Computed values

Calculations on AlNiZr (P$\bar{6}$2m, hexagonal) (partner: Al(111)) with GGA-PBEsol yield a PBEsol work of adhesion W$_{ad}$ of the interface with Al(111) of 2.94 J/m^2 and a PBEsol-calculated adhesion-to-cohesion ratio for contact with aluminum (111) of 1.50.